| formula | symmetry | system | method | calculated smallest direct gap [eV] |
|---|---|---|---|---|
| Ba2PtH6 | Cmce | (110) surface, 8.2 Å film | HSE06 | 3.017 |
| PbSnSTe | R3m | - | PW91 | 0.281 |